Computed values

H-free amorphous silicon oxycarbide with 9 at.% C (Si42C10O64 model), reaction Si-C + H2O → Si-OH + H-C of one molecule with one Si-C bond, at a representative 1.87 Å Si–C bond, with the attacked Si coordinated by 2 O and 2 C, and the leaving C by 4 Si at 101°, 105° and 127° to that bond; r2SCAN+rVV10 (remark: this method missed its lab check on reaction energies; the glass is a bond-switching model); ΔrE relative to the infinitely separated molecule and glass, negative if exoergic 1.31 eV
C (Fd-3m), Cl on C's site, charge +1, no free-carrier scattering, 1e20 defects/cm³; PBEsol (partly with r2SCAN force constants) + T-matrix and Boltzmann transport (remark: the same calculation in r2SCAN missed its lab check on dopants that give free carriers; from a small supercell, whose images affect the defect strongly; the force constants are rough); mean phonon-defect scattering rate τ⁻¹ at a frequency of 4 THz 2.4 ns⁻¹; mean phonon-defect scattering rate τ⁻¹ at a frequency of 6 THz 18 ns⁻¹; mean phonon-defect scattering rate τ⁻¹ at a frequency of 8 THz 120 ns⁻¹; mean phonon-defect scattering rate τ⁻¹ at a frequency of 12 THz 380 ns⁻¹; mean phonon-defect scattering rate τ⁻¹ at a frequency of 16 THz 220 ns⁻¹; mean phonon-defect scattering rate τ⁻¹ at a frequency of 24 THz 130 ns⁻¹
CH3CC on the Si-terminated (10-12) surface of NbSi2; rev-vdW-DF2; d_min(C–Si), adsorbate C to surface Si 1.87 angstrom; d_min(C–Nb), adsorbate C to surface Nb 2.33 angstrom; d_max(C-C) within the adsorbate 1.51 angstrom; d_C–H of the adsorbed species 1.10 angstrom
SiH2(NHtBu)2 adsorbed on fluorinated β-Ga2O3(010), with 2.9 terminal F and 8.7 bridging F per nm², coverage 0.49 per nm², reacted: split into SiC8H21N2F (with F from the surface, on Ga) and H (on Ga), 1 Si-H bond opened; ωB97M-V//r2SCAN+rVV10 (remark: not checked against measurements; the surface is metastable, as it has a lower form; other products may be lower); reactive adsorption energy from the gas (negative if exothermic) -3.25 eV
TiN(100) (clean surface), reaction MoO2Cl2 → MoO2Cl* + Cl* at a full inhibitor layer of bis(dimethylamino)dimethylsilane (bound by SiMe2(NMe2)2 → SiC4H12N* + C2H6N*; 1.1 per nm²), surface cell area 1.78 nm²; optB88-vdW//r2SCAN+rVV10 (remark: not checked against measurements); reaction energy with the products still adsorbed, referenced to the separated reactants -3.66 eV
SiI2 on the Si-terminated (111) surface of C54-phase TiSi2; r2SCAN+rVV10//rev-vdW-DF2 (remark: the same calculation in rev-vdW-DF2 missed its lab check on binding energies; some starts fell apart, so it may be short-lived); ΔG of adsorption at 200 °C and a pressure of 10 Pa, harmonic adsorbate model -1.07 eV; ΔG of adsorption at 300 °C and a pressure of 10 Pa, harmonic adsorbate model -0.80 eV; ΔG of adsorption at 400 °C and a pressure of 10 Pa, harmonic adsorbate model -0.54 eV
a-Al2O3 with a surface OH coverage of 7.2 per nm², reaction [C2H3O2]* + AlMe2(OiPr) → Me* + [C2H3O2]AlMe(OiPr)* (AlMe2(OiPr) = isopropoxodimethylaluminium) at a full inhibitor layer of acetic acid (bound by AcOH + OH* → C2H3O2* + H2O; 5.4 per nm²), less one molecule per cell,, surface cell area 1.11 nm²; ωB97M-V//r2SCAN+rVV10 (remark: not checked against measurements; one patch of a glass that a learned potential made; the reference layer relaxed to a lower form; the slab has a lower form); reaction energy with the products still adsorbed, referenced to the separated reactants -0.44 eV
H-transfer step from adsorbed CH3NH2 to the Ni(111) surface, CH3NH2* → CH2NH2* + H*; harmonic transition-state theory on optB88-vdW//rev-vdW-DF2 (remark: the same calculation in rev-vdW-DF2 missed its lab check on barriers); log10 k_fwd (s⁻¹) at 200 °C 3.3; log10 k_fwd (s⁻¹) at 300 °C 4.9; log10 k_fwd (s⁻¹) at 400 °C 6.0; log10 of the backward rate constant in site⁻¹ s⁻¹ at 300 °C and unit coverages 5.9; log10 of the reactive sticking probability at 300 °C -2.0